HSE predicts that Br$_\text{O}$ in monoclinic tungstia (No. 14) (4e Wyckoff site, 2 W neighbours, mean distance 1.97 Å) (remark: a lower state may be missing; an unsure finite-size correction; the carriers may be the host's own; a charge may not be stable; the host's gap is unsure; this method missed its lab check) has a (6+/5+) CTL above the VBM of 0.54 eV and a (6+/5+) CTL below the CBM of 2.63 eV.